Calculated properties

| compound | space group | system | theory | remark | result |
|---|---|---|---|---|---|
| a 5-layer stack of WSe2 in AbA BaB AcA BaB AbA stacking | - | sites lettered from the bottom, anions in capitals | HSE06 on r2SCAN+rVV10 geometries | not checked against measurements | valence band maximum relative to the vacuum above (at Γ) -5.223 eV; share of the valence band maximum on layer 1 from the bottom 4 %; share of the valence band maximum on layer 2 from the bottom 25 %; share of the valence band maximum on layer 3 from the bottom 42 %; share of the valence band maximum on layer 4 from the bottom 25 %; share of the valence band maximum on layer 5 from the bottom 4 % |
| rutile GeO2 | P42/mnm | vacancy of Ge, charge -4, atom: O with 2 Ge at 1.75 to 1.76 Å, 2.0 Å from the defect | PBEsol ΔSCF on r2SCAN geometries | such values missed their lab check | core-level O 1s binding-energy shift (relative to the perfect crystal) -2.79 eV |
| gas-phase dissociation TaCl4(NEt2)⁻ → TaCl3(NEt2) + Cl⁻ | - | - | ωB97M-V//ωB97X-D3(BJ) | not checked against measurements | dissociation energy at 0 K 2.24 eV |
| the gas-phase dissociative ionization e⁻ + Ta(NH2)4 → Ta(NH2)3 + NH2⁺ + 2 e⁻ | - | - | r2SCAN-D4//ωB97X-D3(BJ) | not checked against measurements | thermochemical threshold energy at 0 K 15.02 eV |
| gas-phase reaction Al(CH3)I2 → AlI2 + CH3 | - | - | optB88-vdW//PBE0-D3(BJ) | not checked against measurements | reaction enthalpy at 298 K 308.5 kJ/mol |
| the gas-phase ion-pair formation e⁻ + Ru(NH3) → Ru⁻ + NH3⁺ + e⁻ | - | - | CCSD(T)//ωB97X-D3(BJ) | not checked against measurements; a ground state's spin is unsure; an atom's spin-orbit lowering may be too small | thermochemical threshold energy at 0 K 9.51 eV |
| Al(N(CH3)2)F adsorbed on Al-terminated γ-TiAl(110) | - | - | optB88-vdW//rev-vdW-DF2 | the same calculation in rev-vdW-DF2 missed its lab check | formation energy (against Al(s), CH4(g), NH3(g), HF(g) and H2(g)) -1.79 eV |
| the reaction CNH2* → NH2* + C* on Si-terminated TaSi2(10-12) | - | - | RPBE//rev-vdW-DF2 | not checked against measurements; the surface itself rearranges | reaction energy (each species adsorbed separately) -0.46 eV |